DFT results

Q: What does PBEsol give for SrAl4 [I4/mmm, no. 139] (+1.5% biaxial strain parallel to (110))?
A: The atomic volume is 22.3 Å^3/atom.